Computed values

## a-Hf0.83Al0.17O1.775N0.093
r2SCAN+rVV10 results
remark: a learned potential made the glass; this method failed its lab check; its conductivities tend to be low
Allen-Feldman thermal conductivity (100 K): 0.400 W/(m K)
Allen-Feldman thermal conductivity (150 K): 0.560 W/(m K)
Allen-Feldman thermal conductivity (200 K): 0.685 W/(m K)
Allen-Feldman thermal conductivity (250 K): 0.779 W/(m K)
Allen-Feldman thermal conductivity (400 K): 0.934 W/(m K)
Allen-Feldman thermal conductivity (500 K): 0.983 W/(m K)

## a-Si45C22N11H22 (at.%, density 2.372 g/cm³)
r2SCAN+rVV10 results
remark: a learned potential made the glass; this method failed its lab check; its conductivities tend to be low
Allen-Feldman thermal conductivity (100 K): 0.375 W/(m K)
Allen-Feldman thermal conductivity (150 K): 0.559 W/(m K)
Allen-Feldman thermal conductivity (200 K): 0.687 W/(m K)
Allen-Feldman thermal conductivity (250 K): 0.776 W/(m K)
Allen-Feldman thermal conductivity (400 K): 0.922 W/(m K)
Allen-Feldman thermal conductivity (500 K): 0.969 W/(m K)

## amorphous 50SiO2·50TeO2
r2SCAN+rVV10 results
remark: a learned potential made the glass; this method failed its lab check; its conductivities tend to be low
Allen-Feldman thermal conductivity (600 K): 0.688 W/(m K)

## a-Ge16Si13As29Te42
r2SCAN+rVV10 results
remark: a learned potential made the glass; this method failed its lab check; its conductivities tend to be low
Allen-Feldman thermal conductivity (600 K): 0.131 W/(m K)

## a-Si49C40H11 (at.%, density 2.428 g/cm³)
r2SCAN+rVV10 results
remark: a learned potential made the glass; this method failed its lab check; its conductivities tend to be low
Allen-Feldman thermal conductivity (600 K): 1.21 W/(m K)

## a-Ge28Se62S10
r2SCAN+rVV10 results
remark: a learned potential made the glass; this method failed its lab check; its conductivities tend to be low
Allen-Feldman thermal conductivity (100 K): 0.122 W/(m K)
Allen-Feldman thermal conductivity (150 K): 0.131 W/(m K)
Allen-Feldman thermal conductivity (200 K): 0.135 W/(m K)
Allen-Feldman thermal conductivity (250 K): 0.137 W/(m K)
Allen-Feldman thermal conductivity (400 K): 0.139 W/(m K)
Allen-Feldman thermal conductivity (500 K): 0.140 W/(m K)

## a-(ZnO)0.63(In2O3)0.219(Ga2O3)0.151
r2SCAN+rVV10 results
remark: a learned potential made the glass; this method failed its lab check; its conductivities tend to be low
Allen-Feldman thermal conductivity (100 K): 0.450 W/(m K)
Allen-Feldman thermal conductivity (150 K): 0.581 W/(m K)
Allen-Feldman thermal conductivity (200 K): 0.668 W/(m K)
Allen-Feldman thermal conductivity (250 K): 0.727 W/(m K)
Allen-Feldman thermal conductivity (400 K): 0.816 W/(m K)
Allen-Feldman thermal conductivity (500 K): 0.842 W/(m K)

## a-(SiO2)0.9(ZrO2)0.1
r2SCAN+rVV10 results
remark: a learned potential made the glass; the cells have voids; this method failed its lab check; its conductivities tend to be low
Allen-Feldman thermal conductivity (100 K): 0.446 W/(m K)
Allen-Feldman thermal conductivity (150 K): 0.611 W/(m K)
Allen-Feldman thermal conductivity (200 K): 0.726 W/(m K)
Allen-Feldman thermal conductivity (250 K): 0.809 W/(m K)
Allen-Feldman thermal conductivity (400 K): 0.960 W/(m K)
Allen-Feldman thermal conductivity (500 K): 1.02 W/(m K)

## a-(ZnO)0.667(In2O3)0.193(Ga2O3)0.14
r2SCAN+rVV10 results
remark: a learned potential made the glass; this method failed its lab check; its conductivities tend to be low
Allen-Feldman thermal conductivity (100 K): 0.453 W/(m K)
Allen-Feldman thermal conductivity (150 K): 0.584 W/(m K)
Allen-Feldman thermal conductivity (200 K): 0.671 W/(m K)
Allen-Feldman thermal conductivity (250 K): 0.730 W/(m K)
Allen-Feldman thermal conductivity (400 K): 0.820 W/(m K)
Allen-Feldman thermal conductivity (500 K): 0.846 W/(m K)

## amorphous 75.3SiO2·12.4ZrO2·9.3TiO2·3.1B2O3
r2SCAN+rVV10 results
remark: a learned potential made the glass; this method failed its lab check; its conductivities tend to be low
Allen-Feldman thermal conductivity (600 K): 0.943 W/(m K)

## a-Si0.73Al0.27O0.607N0.839
r2SCAN+rVV10 results
remark: a learned potential made the glass; this method failed its lab check; its conductivities tend to be low
Allen-Feldman thermal conductivity (600 K): 1.60 W/(m K)

## amorphous Al58Zr42 oxynitride with 47% N
r2SCAN+rVV10 results
remark: a learned potential made the glass; this method failed its lab check; its conductivities tend to be low
Allen-Feldman thermal conductivity (100 K): 0.442 W/(m K)
Allen-Feldman thermal conductivity (150 K): 0.660 W/(m K)
Allen-Feldman thermal conductivity (200 K): 0.826 W/(m K)
Allen-Feldman thermal conductivity (250 K): 0.948 W/(m K)
Allen-Feldman thermal conductivity (400 K): 1.15 W/(m K)
Allen-Feldman thermal conductivity (500 K): 1.22 W/(m K)

## amorphous 37.9Nb2O5·62.1HfO2
r2SCAN+rVV10 results
remark: a learned potential made the glass; this method failed its lab check; its conductivities tend to be low
Allen-Feldman thermal conductivity (100 K): 0.356 W/(m K)
Allen-Feldman thermal conductivity (150 K): 0.490 W/(m K)
Allen-Feldman thermal conductivity (200 K): 0.590 W/(m K)
Allen-Feldman thermal conductivity (250 K): 0.665 W/(m K)
Allen-Feldman thermal conductivity (400 K): 0.792 W/(m K)
Allen-Feldman thermal conductivity (500 K): 0.833 W/(m K)

## amorphous Si95Sr5 oxynitride with 93% N
r2SCAN+rVV10 results
remark: a learned potential made the glass; this method failed its lab check; its conductivities tend to be low
Allen-Feldman thermal conductivity (600 K): 1.66 W/(m K)

## a-La0.61Al0.29Ba0.1O0.866N0.389
r2SCAN+rVV10 results
remark: a learned potential made the glass; this method failed its lab check; its conductivities tend to be low
Allen-Feldman thermal conductivity (600 K): 0.756 W/(m K)

## amorphous 66.7SiO2·20K2O·10P2O5·3.3Na2O
r2SCAN+rVV10 results
remark: a learned potential made the glass; this method failed its lab check; its conductivities tend to be low
Allen-Feldman thermal conductivity (100 K): 0.322 W/(m K)
Allen-Feldman thermal conductivity (150 K): 0.404 W/(m K)
Allen-Feldman thermal conductivity (200 K): 0.459 W/(m K)
Allen-Feldman thermal conductivity (250 K): 0.499 W/(m K)
Allen-Feldman thermal conductivity (400 K): 0.574 W/(m K)
Allen-Feldman thermal conductivity (500 K): 0.602 W/(m K)